First-principles data

Formula, System, Functional, Remark, E_ads (negative for stable adsorption) [eV]
"CHF3/Cl/Si0.5Ge0.5(100)-(2×1) with 1 ML Cl, i.e. one Cl per surface dimer atom", "coverage 0.82 per nm², intact", HSE06-D3//r2SCAN+rVV10, not checked against measurements; one random arrangement of the alloy, -0.15